Simulation summary

With MVS, we obtain for Mg3Cu2Zn2P4 (P-3m1) (-0.8% uniaxial strain along [11-20]) a theoretical band gap E_g of 0.0 eV.

Calculations on MnCo2Mg3 (P4/mmm) (on the lattice of MnCo2Tl3) with r2SCAN yield a theoretical band gap E_g of 0.0 eV.

Calculations on CrPd2Ag (No. 123) (under 4 GPa pressure) with PBEsol+DMFT yield a theoretical band gap E_g of 0.0 eV.

Calculations on Ir2Ni (No. 164) (-1.5% (11-20) biaxial strain) with PBEsol yield a volume of 13 Å³/atom.